DFT results

PBEsol gives Ga substituting for Ta (site 2 of 2) in TaC (P63mc) (1 in 16) (remark: doubtful: it includes the strain energy of another functional's geometry) a ΔE_sub of 2.08 eV.

r²SCAN gives a neutral missing aluminum atom (VAl) (site 2 of 5) in WMoAl10 (P312, No. 149) (36-atom supercell, referenced to the pure elements) an E_form of 2.07 eV.

LDA predicts that IrSbS (Pmn21) has a ΔH_f of -0.55 eV atom⁻¹.

PBE predicts that a (11-20)-oriented surface of MnNiSeTe (P3m1, No. 156) (3.9 Å thin film) (remark: doubtful) has a magnetization M of 0.77 μ_B/atom.